Compound & Space group & Method & Result \\
\hline
CaLaNiZn & Amm2 & r2SCAN meta-GGA & Ca 3d projected DOS at the Fermi level (states/eV per Ca atom) 0.40; La 5d projected DOS at the Fermi level (states/eV per La atom) 0.95; La 4f projected DOS at the Fermi level (states/eV per La atom) 0.075; Ni 3d projected DOS at the Fermi level (states/eV per Ni atom) 0.29; Zn 3d projected DOS at the Fermi level (states/eV per Zn atom) 0.006 \\
YNi5P2 & Immm & r2SCAN meta-GGA & Y 4d projected DOS at the Fermi level (states/eV per Y atom) 0.44; Ni 3d projected DOS at the Fermi level (states/eV per Ni atom) 0.82; P 3p projected DOS at the Fermi level (states/eV per P atom) 0.41 \\
CaIn2Sn2 & Cmcm & r2SCAN meta-GGA & Ca 3d projected DOS at the Fermi level (states/eV per Ca atom) 0.37; In 5s projected DOS at the Fermi level (states/eV per In atom) 0.16; In 5p projected DOS at the Fermi level (states/eV per In atom) 0.31; Sn 5s projected DOS at the Fermi level (states/eV per Sn atom) 0.081; Sn 5p projected DOS at the Fermi level (states/eV per Sn atom) 0.54 \\
Zr8Sn4CN3 & P-3m1 & r2SCAN meta-GGA & Zr 4d projected DOS at the Fermi level (states/eV per Zr atom) 0.57; Sn 5s projected DOS at the Fermi level (states/eV per Sn atom) 0.031; Sn 5p projected DOS at the Fermi level (states/eV per Sn atom) 0.22; C 2p projected DOS at the Fermi level (states/eV per C atom) 0.054; N 2p projected DOS at the Fermi level (states/eV per N atom) 0.091 \\
MgPt2 & Cmcm & r2SCAN meta-GGA & Pt 5d projected DOS at the Fermi level (states/eV per Pt atom) 0.46 \\
ZrTiMoPd & F-43m & r2SCAN meta-GGA & Zr 4d projected DOS at the Fermi level (states/eV per Zr atom) 0.33; Ti 3d projected DOS at the Fermi level (states/eV per Ti atom) 0.52; Mo 4d projected DOS at the Fermi level (states/eV per Mo atom) 0.29; Pd 4d projected DOS at the Fermi level (states/eV per Pd atom) 0.28 \\
Ca2RuGaN & P4/mmm & r2SCAN meta-GGA & Ca 3d projected DOS at the Fermi level (states/eV per Ca atom) 0.15; Ru 4d projected DOS at the Fermi level (states/eV per Ru atom) 0.43; Ga 4s projected DOS at the Fermi level (states/eV per Ga atom) 0.025; Ga 4p projected DOS at the Fermi level (states/eV per Ga atom) 0.39; N 2p projected DOS at the Fermi level (states/eV per N atom) 0.098 \\
Ti5Te & P-62m & r2SCAN meta-GGA & Ti 3d projected DOS at the Fermi level (states/eV per Ti atom) 1.13; Te 5s projected DOS at the Fermi level (states/eV per Te atom) 0.014; Te 5p projected DOS at the Fermi level (states/eV per Te atom) 0.093 \\